Computed values

compound & space group & case & theory & remark & result & measured \\
\hline
NbCrPt₆ & P4/mmm & neutral missing Nb atom, 32-atom cell, from the pure elements & HSE06 & doubtful: it includes the strain energy of another functional's geometry & formation enthalpy 4.25 eV & - \\
MgCdZn₄O₆ & C2/m & (100)-oriented surface, 19.5 Å film & HLE16 & - & electron affinity 4.43 eV & - \\
AgIn2SbTe2 & Cm & Ge substituting for In, 1 in 12 & PBEsol & - & computed E_LUMO − E_HOMO 0.000 eV & - \\
bronze-phase TiO₂ & - & vanadium on the Ti site (5-fold site), 1 in 12 & DD-RSH-CAM & - & computed largest E_g near the Fermi energy 5.356 eV; computed E_LUMO − E_HOMO 5.356 eV; total spin moment per cell 1 Bohr magnetons; maximum local spin moment 0.818 Bohr magnetons & TiO2 (TiO2 (B), C2/m): band gap 3.0 eV (n-type) \\
CoNi14Cu & Amm2 & neutral Cu-on-Ni antisite (site 6 of 7), 48-atom cell & PBEsol & - & mean outward displacement of first-shell atoms from the defect site 0.012 Å; largest host-atom relaxation distance 0.013 Å & - \\
TaO₂I & Cmcm & two-dimensional (2D) nanosheet, 1 layer & LDA & - & directional harmonic mean hole mass ⟨1/m_h*⟩⁻¹ 0.591 m_0 & - \\
Fe₁₂CoGe₃ & Pm3̄m & - & PBEsol & - & lattice parameter a 5.626 Å & - \\
wurtz-stannite MgCu₂SiS₄ & - & Br on the S site (site 2 of 3), 1 in 16 & HISS & - & computed largest E_g near the Fermi energy 1.914 eV; computed E_LUMO − E_HOMO 1.914 eV; total spin moment per cell 1 Bohr magnetons; maximum local spin moment 0.289 Bohr magnetons & undoped MgCu2SiS4 (orthorhombic, Pmn21): band gap 3.2 eV \\
Na₃Ba₃As₂Bi & - & (101̄0)-oriented slab, about 7 Å thick (on the ordered crystal's own axes), with Ca for the outermost Ba & HSE06 & - & computed direct band gap 0.583 eV & - \\
In₇P₄As₃ & Cm & - & SCAN & doubtful: it includes the strain energy of another functional's geometry & formation enthalpy -0.32 eV/atom & - \\
PtNi₂ & Cmcm & (010)-oriented surface, 11.0 Å film & LDA & doubtful & spin polarization near the Fermi level -58.12 % & - \\
Mg5Zn4Al4 & I4/m & (101) surface, 11.3 Å film & SOGGA & - & DOS near E_F (about ±0.2 eV) 0.356 states/eV per atom & - \\
RbSnCl₃ & R3̄ & Tl on the Sn site, 12.5% Tl & HSE06 & - & computed largest E_g near the Fermi energy 4.063 eV; computed E_LUMO − E_HOMO 0.072 eV; total spin moment per cell 1 Bohr magnetons; maximum local spin moment 0.071 Bohr magnetons & - \\
Y5IrZn4 & P4/mmm & (110) surface, 4.9 Å film & HSE06 & - & DOS near E_F (about ±0.2 eV) 0.839 states/eV per atom & - \\
Cu₂CdSnS₃Se & Cm & - & HSE06 & doubtful & computed largest E_g near the Fermi energy 0.978 eV & - \\
ZrTi₂Fe₃ & P4/mmm & - & HSE06 & - & DOS near E_F (about ±0.2 eV) 0.172 states/eV per atom & - \\
ZrCoGe & Pnma & - & PBEsol & - & DOS near E_F (about ±0.4 eV) 0.726 states/eV per atom & - \\
Ba₂Cu₂SO₃ & Fmmm & - & r2SCAN & - & DOS near E_F (about ±0.4 eV) 0.350 states/eV per atom; Hill-averaged shear modulus G_H 40.71 GPa; aggregate Young's modulus Y (VRH) 105.6 GPa; Poisson's ratio (Hill) 0.297; isotropic aggregate V_P 4.974 km/s; transverse elastic wave velocity in the polycrystal 2.674 km/s & - \\
ordered SnSe₁.₅Te₀.₅ & Pm & two-dimensional (2D) nanosheet, 1 layer & r²SCAN+D3(BJ) & doubtful & electron affinity 5.51 eV & - \\
BaB6 & Pm-3m & Cl substituting for B, 8.33% Cl & PBEsol & - & average bond length at the dopant site (5 nearest neighbors) 2.569 Å; per-atom volume change ΔV/V_0 11.23 % & - \\
KRbSn₂SO₂ & C2/m & - & MACE-MPA-0 (machine-learned potential) & - & θ_D from the mean sound velocity 189.6 K & - \\
NiCuAl₃ & R3m & (112̄0)-oriented surface, 4.2 Å film & r2SCAN & - & γ_surf 1.54 J/m² & - \\
Ni₃AuSn₆ & R3̄m & (112̄0)-oriented surface, 8.5 Å film & v2-sregTM & - & DOS near E_F (about ±0.2 eV) 0.455 states/eV per atom & - \\
Sc4Se3S3 & C2/m & - & r²SCAN+D3(BJ) & - & average volume per atom 22.5 Å³ per atom & - \\
ScRuNiZn & F-43m & (110) surface, 4.3 Å film & PBEsol & - & DOS near E_F (about ±0.2 eV) 1.025 states/eV per atom & - \\
YCu₂O₄ & I4₁/a & Lu on the Y site, 1 in 4 & optB88-vdW+U & - & DOS near E_F (about ±0.4 eV) 0.222 states/eV per atom; spin polarization near the Fermi level 99.76 %; total spin moment per cell 4 Bohr magnetons; maximum local spin moment 0.409 Bohr magnetons & - \\
MnWO₄ & Cmcm & neutral missing Mn atom, 36-atom cell & r2SCAN & not the ground state & total spin moment per cell 23 Bohr magnetons; maximum local spin moment 4.184 Bohr magnetons & - \\
Cs2SeCl6 & Fm-3m & (110) surface, 3.6 Å film & HSE06 & - & ionisation energy 7.11 eV & - \\
W₂S₂SeTe & P3m1 & - & r²SCAN+rVV10 & - & computed E_LUMO − E_HOMO 0.000 eV & - \\
Mg₄Co & C2/c & - & HSE06 & - & DOS near E_F (about ±0.2 eV) 0.364 states/eV per atom; spin polarization near the Fermi level -9.82 %; maximum local spin moment 1.653 Bohr magnetons & - \\
kesterite Cu₂ZnSnS₄ & - & Hf on the Zn site, 1 in 5 & r²SCAN+SOC & - & substitution energy E_sub 0.04 eV & - \\
Ta₃O₇F & Cmmm & (010)-oriented surface, 5.3 Å film & r2SCAN & - & γ_surf 1.55 J/m² & - \\